Simulation summary

| Crystal | Case | Theory | Remark | Result |
|---|---|---|---|---|
| H-Si(100) (2×1, singly terminated dimer atoms) relative to a-SiO₂ at a surface OH coverage of 4.1 nm⁻² | initial uptake of SiH2I2 with no inhibitor, 10 Pa precursor partial pressure | transition-state theory on HSE06-D3(BJ)//r2SCAN+rVV10 (no better than guessing on published processes) | r2SCAN+rVV10 missed its lab check on sticking probabilities; first steps on ideal surfaces, not a film's selectivity; one patch of a glass that a learned potential made; the limits are for a further step that takes 1 s or no time; the slab has a lower form; this approach missed its lab check on selectivity; uptake on H-terminated Si is rough | lower limit of the log10 uptake rate ratio (H-terminated Si/SiO₂) at 250 °C -7.1; lower limit of the log10 uptake rate ratio (H-terminated Si/SiO₂) at 400 °C -5.3; lower limit of the log10 uptake rate ratio (H-terminated Si/SiO₂) at 550 °C -4.1; high end of the range of log10(rate of uptake on Si with H termination / rate on SiO₂) at 250 °C -5.2; high end of the range of log10(rate of uptake on Si with H termination / rate on SiO₂) at 400 °C -3.8; high end of the range of log10(rate of uptake on Si with H termination / rate on SiO₂) at 550 °C -2.8 |
| gas-phase reaction Ir(Me-amd)(C2H4)2 + NH3 → Ir(NH2)(C2H4)2 + HMe-amd | Me-amd: N,N'-dimethylacetamidinato | transition-state theory on ωB97M-V//PBE0-D3(BJ) | not checked against measurements; the saddle lies below the separated products; the reactants first form a complex; the barrier from the reactants' complex may be much higher | log10 of the pseudo-first-order rate constant in s⁻¹ at 100 Pa of co-reactant and 200 °C -6.8; log10 of the pseudo-first-order rate constant in s⁻¹ at 100 Pa of co-reactant and 300 °C -4.0; log10 of the pseudo-first-order rate constant in s⁻¹ at 100 Pa of co-reactant and 400 °C -2.1 |